Computed values

r2SCAN predicts that the 119Sn Mössbauer spectrum of tetragonal Ca2MgPd4Sn3 (P-4m2) has a site-averaged isomer shift δ_IS (CaSnO3 or SnO2 reference) of 1.76 mm/s.